First-principles data

DFT-PBEsol gives a single C atom adsorbed on monolayer MoS₂ (remark: not checked against measurements; the adatom is metastable, as it's lower once it enters or rearranges the surface) an adsorption energy from the free atom (negative if bound) of -2.893 eV. transition-state theory on optB88-vdW//r2SCAN+rVV10 predicts that the reaction O-H* + Hf(MeCp)2Me(OMe) → O-Hf(MeCp)2(OMe)* + CH4 (Hf(MeCp)2Me(OMe) = methoxo(methyl)bis(methylcyclopentadienyl)hafnium) at a full inhibitor layer of butylphosphonic acid (bound by BuPO3H2 + OH* → PC4H10O3* + H2O; 3.3 per nm²), less one molecule per cell, on amorphous HfO₂ with 6.7 OH/nm² (in-plane cell area 1.19 nm², pressure of the gas 10 Pa) (remark: not checked against measurements; an unconfirmed saddle; one patch of a glass that a learned potential made; with estimated vibrations) has a Arrhenius activation energy of the reaction from the adsorbed state (250 °C) of 0.86 eV, a log10 of the rate constant of the reaction from the adsorbed state in s⁻¹ (250 °C) of 3.2 and a log10 of the reaction probability per collision (250 °C) of -2.1. TASK predicts that amorphous indium gallium zinc oxide with In:Ga:Zn = 1:3:6 (remark: a learned potential made the glass; not checked against measurements) has a mean electron effective mass of 0.308 m_e. G0W0 from r2SCAN + r2SCAN relaxation energies gives H on N's site in wurtzite AlN [P63mc] (remark: the host's gap may be too narrow; not converged with the cell's size; not checked against measurements) a transition level above valence band (+2/0) of 3.54 eV and a transition level above valence band (0/-1) of 5.30 eV. transition-state theory on optB88-vdW//r2SCAN+rVV10 predicts that tetrakis(dimethylamido)hafnium adsorbed on a full inhibitor layer of benzotriazole (bound by benzotriazole → C6H4N3* + ½ H2; 4.7 per nm²), less one molecule per cell, on bare Cu(111) (1.48 nm² cell) (remark: not checked against measurements; with estimated vibrations) has a log10 of the rate constant of molecular desorption in s⁻¹ (150 °C) of 9.8, a log10 of the rate constant of molecular desorption in s⁻¹ (250 °C) of 11.6 and a log10 of the rate constant of molecular desorption in s⁻¹ (350 °C) of 12.8. ωB97M-V/C-PCM//B3LYP-D4 predicts that the aqueous cleavage of the Si-H bond of Si(OSiH3)2(SiH3)-H (a cluster model of silicon's native oxide) by F⁻ (3 added explicit waters, c(etchant) = 1 mol/L, along the associative path) (remark: this method missed its lab check) has a Gibbs energy of the reactant complex relative to the separated reactants (25 °C) of 30.1 kJ/mol, a Gibbs energy of the intermediate relative to the separated reactants (adduct, 25 °C) of 15.0 kJ/mol, a Gibbs energy of the second transition state relative to the separated reactants (Si-H breaks and H transfer, 25 °C) of 73.3 kJ/mol and a Gibbs energy of the product complex relative to the separated reactants (25 °C) of -73.6 kJ/mol. DFT (r2SCAN) predicts that La on Ir's site at the coherent twin boundary on (111) in Ir [Fm-3m] has a Bader charge of La (on the site nearest the fault plane) of 1.27 e, a distance from La to its nearest atom (on the site nearest the fault plane) of 2.809 Å, a Bader charge of La (far from the fault) of 1.27 e, a distance from La to its nearest atom (far from the fault) of 2.797 Å and a relaxation volume (far from the fault) of 12.6 Å³. r2SCAN-D4//ωB97X-D3(BJ) gives the Cl-loss channel forming GeFCl₂⁻ in DEA to gaseous GeFCl₃ (remark: not checked against measurements) a thermochemical threshold energy at 0 K of 0.08 eV. hybrid DFT (HSE06) predicts that a Si dangling bond (backed by three N) near the interface of Si3N4 on the polar faces of Al0.25Ga0.75N (5.1 Å into the amorphous Si3N4 from interface 2, the N face, (000-1), of Al0.25Ga0.75N against Si3N4, total charge +1, reaction: Si-H + H on an anion → bare Si + H2) (remark: one path at one site in one model; the H2 is bound to the site; not checked against measurements) has an energy of the transition state relative to the neutral dangling bond alone, H2 in the gas and a hole at the valence edge of Al0.25Ga0.75N of -1.54 eV and an energy of the final state relative to the neutral dangling bond alone, H2 in the gas and a hole at the valence edge of Al0.25Ga0.75N of -2.12 eV. r2SCAN ΔSCF on HSE06 geometries gives a Si atom (bonded to 4 Si at 2.36 to 2.38 Å; 5.4 Å from the defect's centre; 1.7 Å into the Si from the Si/SiO2 interface at the channel's upper face) at interstitial H (charge -1; 0.9 Å into the amorphous SiO2 from the Si/SiO2 interface at the channel's upper face) in a stack of HfO2/SiO2 on Si(001) (remark: atoms' shifts narrowly missed their lab check; one small model of the interface; the frozen core made Si's shifts 12% too large in test molecules) a core-level Si 2p binding-energy shift (relative to the same atom without the defect) of -0.32 eV. r2SCAN+rVV10 on rescaled rev-vdW-DF2 geometries predicts that substitutional I at a top-layer Si site of Co/Si-terminated CoSi₂(110) (I moves off-site on relaxation) (remark: the same calculation in rev-vdW-DF2 missed its lab check on pure metals) has a substitution energy (I taken from gaseous HI minus ½ H2, Si returned to solid Si) of -0.46 eV and a segregation energy (from the like site 3.8 Å deep, negative if this site is favored) of -4.28 eV. r2SCAN+rVV10 gives the reaction C3H8(g) → CH(CH3)2* + H* (dissociative adsorption; CH(CH3)2 goes to the Si atom and H to the C atom) at an atom of a step's edge and the lower terrace's nearest (bare Si and bare C) on H-covered 4H-SiC(000-1) with bilayer steps, apart from the reacting sites (surface cell area 2.62 nm²) a C-Si distance at the transition state (a bond that the reaction forms) of 2.46 Å, a H-C distance at the transition state (a bond that the reaction forms) of 1.74 Å, a C-H distance at the transition state (a bond that the reaction breaks) of 1.34 Å and a lower bound on the transition state's imaginary frequency of 1141 cm-1. CCSD(T)//ωB97X-D3(BJ) predicts that the gas-phase dissociation Re(O)Me → ReO + CH3 (remark: not checked against measurements; some of this molecule's thresholds have a large triples correction; a ground state's spin is unsure; lacks the spin-orbit correction) has a bond dissociation energy at 0 K of 3.06 eV. transition-state theory on r2SCAN+rVV10 predicts that a lone N ad-atom on Ru(0001) (remark: this method missed its lab check on barriers; the program warned about an electronic state) has a rate per path of hopping in the easiest direction (25 °C) of 0.0013 s⁻¹, a rate per path of hopping in the easiest direction (100 °C) of 2.1 s⁻¹, a rate per path of hopping in the easiest direction (250 °C) of 9300 s⁻¹ and a rate per path of hopping in the easiest direction (400 °C) of 1e+06 s⁻¹. RPBE gives vanadium aluminum carbide MAX phase (remark: not checked against measurements) a squared Drude plasma energy (along a) of 19.3 eV² and a squared Drude plasma energy (along c) of 5.13 eV². r2SCAN on r2SCAN+rVV10 geometries predicts that a C atom (bonded to 3 H and C) of intact adsorbed EtSH on clean (0001) surface of cobalt (surface coverage 1.19 nm⁻²) (remark: at best metastable, as a reacted form is lower) has a Bader charge of C (ground state) of 0.04 e.